We ran hybrid DFT (HSE06) on Se on Si's site next to a vacancy of Si in diamond cubic Si (Fd-3m) (charge +1, spin 1/2, about Cs symmetry) and found that its net spin on all the Se atoms is 0.01 electrons and its net spin on all the Si atoms is 0.99 electrons.